First-principles data

At the r2SCAN meta-GGA level, Ga₄NiHf (space group Cmcm) shows a Bader volume averaged over Hf sites of 15.4 Å^3, a Bader volume averaged over Ni sites of 13.8 Å^3 and a Bader volume averaged over Ga sites of 16.0 Å^3.
According to r2SCAN meta-GGA, K2Ag(CO3)2 (space group C2/m) has a modulus of elasticity in shear of 13.9 GPa, a Young's modulus of 36.3 GPa, a ν of 0.31, a ρ of 3.23 g/cm³, a bulk modulus under hydrostatic loading of 24.1 GPa and a Ranganathan–Ostoja-Starzewski anisotropy index of 3.3.
At the r2SCAN meta-GGA level, PtPdFe₆ (space group Cmmm) (remark: metallic, and in good metals electrons carry most of the heat) shows a ratio of bulk to shear moduli (K/G) of 3.65, a longitudinal acoustic velocity of 4.97 km s⁻¹, a vt of 2.23 km s⁻¹, a mean sound speed of 2.51 km s⁻¹, a Debye temperature (ΘD) of 318 K and a minimal lattice thermal conductivity (k_min) of 0.95 W m⁻¹ K⁻¹.
At the r²SCAN+rVV10 level, Bi₂AgSe₃Cl (space group P2₁/m) shows a bulk elastic modulus of 50 GPa.
According to r2SCAN meta-GGA, Sn₂InCsF₈ (space group P1̄) has a density-of-states mass of conduction electrons of 1.1 mₑ, a 300 K effective density of conduction-band states NC of 2.8e+19 cm⁻³, an energy offset of the second conduction band from the first of 0.97 eV, an effective hole mass of 3.1 mₑ, a hole DOS effective mass of 6.1 mₑ and an effective DOS Nv (T = 300 K) of 3.8e+20 cm⁻³.
At the r²SCAN shifted to the HSE06 gap level, CdLi₂GeCl₆ (space group R3) shows a refractive index extrapolated to infinite wavelength of 1.95, an electronic dielectric constant of 3.79, an optical constant n at 589 nm of 2.01, a static electronic birefringence of 0.010, a birefringence at 589 nm of 0.010 and a V-number of 22.
At the r²SCAN+rVV10 level, Rb6Au2OBr2 (space group C2/m) shows a magnitude of the Br quadrupole coupling constant of 12.9 MHz and a Br NQR frequency ν_NQR (highest line) of 6.45 MHz.
According to r2SCAN meta-GGA, Nb₈LiO₁₀ (space group I4₁/amd) has a worst-axis resistivity scaling figure of merit ρ0 × λ of 60.8 ×10⁻¹⁶ Ω m².
At the r2SCAN meta-GGA level, Li₆AsS₅At (space group P1) shows an average electron effective mass of 0.36 mₑ.
According to r²SCAN+rVV10, C₈H₁₂MnN₂O₄S (space group Pmc2₁) has a net magnetic moment μ of 0.0 Bohr magnetons per atom.
According to r²SCAN+rVV10, Ga₄GeSb₂Se (space group I4̄2m) has a splitting of the top two valence bands of 0.00 eV.
According to r²SCAN + spin-orbit coupling, FrBaTaS4 (space group P21/m) has a spin-splitting energy ΔE (VB) of 0.00 meV, a spin-splitting parameter α of the valence band of 0.00 eV Å, a spin-splitting energy ΔE (CB) of 0.00 meV and a conduction-band spin-splitting constant α of 0.00 eV Å.
According to r2SCAN meta-GGA, In₅Pd₂La₄ (space group P2/m) has a ΔEf of -0.7 eV per atom.
At the r²SCAN+rVV10 level, Bi₂BaNa₂Rb₂ (space group R3̄m) shows a ΔEf of -0.7 eV per atom.
At the r2SCAN meta-GGA level, GaZn₄Sr₂Si₃ (space group P4̄m2) (remark: metallic, and in good metals electrons carry most of the heat) shows a ratio of bulk to shear moduli (K/G) of 1.94, a longitudinal acoustic velocity of 4.81 km s⁻¹, a vt of 2.66 km s⁻¹, a mean sound speed of 2.96 km s⁻¹, a Debye temperature (ΘD) of 329 K and a minimal lattice thermal conductivity (k_min) of 0.78 W m⁻¹ K⁻¹.
At the r2SCAN meta-GGA level, Pt₄Pd₇Ru (space group P3̄m1) shows a Pt-projected spin moment magnitude from a calculation with spin-orbit coupling of 0.10 μB and a net μ_spin (SOC) of 1.24 μB per formula unit.